DFT results

1. B4N3P (R-3m), shear strain of +4.5% between the [1-100] and [11-20] directions: PET-MAD-S 1.6+D3(BJ) (machine-learned potential) energy relative to the unstrained cell 14.21 meV/atom, shear stress 8.825 GPa